Computed values

When the band of the bend of GeH bonded to three Ge (the lower in wavenumber of 2 such; one mode per cell) at the reacting site after the step O-H* + Hf(NMe2)4 → O-Hf(NMe2)3* + HNMe2 on OH/H-terminated Ge(100)-(2×1) (one of each per dimer, all OH on the same side of the dimer row) (A$_{cell}$ = 1.3 nm²) is calculated with r2SCAN+rVV10 (remark: not checked against measurements; this method's intensities are noisy on Si and Ge, and weak ones by twofold or more; the product may have lower forms), the IR band intensity per simulation cell (electric field along the surface normal) is 0.7 km/mol. When an In atom (neighbours O at 2.10, 2.18, 2.22 and 2.32 Å; H at 1.78 Å; nearest metal In at 3.27 Å; 1.77 Å from the defect) at an O vacancy holding one H (charge +1; as H on metal; the missing O was bonded to 4 In; nearest metals In at 1.8 Å, In at 2.6 Å, In at 2.6 Å, In at 3.6 Å and In at 3.6 Å) in amorphous In2O3 is calculated with LAK ΔSCF on r2SCAN geometries (remark: not checked against measurements; a learned potential made the glass; includes a lasting rearrangement of the glass; without the cell's charged background, about 0.2 eV higher per unit of positive charge), the In 3d core-level shift (CLS) from the mean In binding energy in the pristine film is 0.03 eV.